compound	symmetry	system	functional	remark	result
Ru (ruthenium)	-	(0001) slab, film 10.6 angstroms in thickness	PBE	-	density of states within about 0.2 eV of the Fermi level 1.061 states/eV per atom
orthorhombic platinum silicide	Pnma	-	PBEsol	-	density of states within about 0.2 eV of the Fermi level 0.238 states/eV per atom
FeRh	-	(110) film, about 10 Å thick	PBEsol	-	density of states within about 0.2 eV of the Fermi level 0.927 states/eV per atom; spin polarisation near the Fermi level -56.02 %; largest spin moment on one atom 3.191 μB
(100)-oriented Ti$_{2}$Pt$_{2}$AlAs surface	Pmn2$_{1}$	film 7.7 angstroms in thickness	PBEsol	-	density of states within about 0.2 eV of the Fermi level 0.873 states/eV per atom
(010)-oriented Ru$_{3}$NiPt$_{2}$Al$_{6}$ surface	Cmmm	film 6.4 angstroms in thickness	r²SCAN	doubtful	density of states within about 0.2 eV of the Fermi level 0.422 states/eV per atom
WMoO$_{4}$	Cmmm	-	PBE	-	density of states within about 0.2 eV of the Fermi level 0.328 states/eV per atom
(010)-oriented IrPtSi$_{2}$ surface	Pmc2$_{1}$	film 12.0 angstroms in thickness	PBEsol	doubtful	density of states within about 0.2 eV of the Fermi level 0.197 states/eV per atom
B2 IrAl	-	-	r²SCAN	doubtful	density of states within about 0.2 eV of the Fermi level 0.204 states/eV per atom